| Formula | Space group | Case | Functional | Remark | Result | lab value |
|---|---|---|---|---|---|---|
| 6H-SiC | P63mc | +1.5% biaxial strain in the (0001) plane, other dimensions held | GGA-PBE | - | hole mass (harmonic mean over directions) 0.520 m_e; energy relative to the unstrained cell 8.286 meV/atom; mean in-plane stress, positive in tension 8.245 GPa | unstrained SiC (6H, P63mc): hole mass = 1 m_e |
| CeAuSn | P6_3mc | +2% axial strain along [0001] at fixed cross-section | GGA-PBEsol | doubtful | density of states within about 0.2 eV of the Fermi level 2.119 states/eV per atom | - |
| ZrV2SSe5 | P3m1 | biaxial ε_∥ = -3.6%, (0001) plane | LDA | - | net magnetic moment 0.01 μB/atom | - |
| CSi3 | P2_1/m | - | GGA-PBE | - | density of states within about 0.4 eV of the Fermi level 0.209 states/eV per atom | - |